We ran r²SCAN on Pd8Zr33N30 in R32 and found that its formation enthalpy is -1.70 eV/atom. When Bi₂O₂(C₄O₄) in C2/m is calculated with r2SCAN+rVV10, the theoretical density is 5.74 g/cm³, the energy relative to the most stable decomposition products is 274 meV per atom and the cohesive energy is 5.32 eV/atom. We ran r²SCAN on CsTi3O6 in Immm and found that its formation enthalpy is -3.12 eV/atom. We ran r²SCAN on NiPdAl₂Si₂ in P4̄m2 and found that its volume is 14.9 A^3/atom.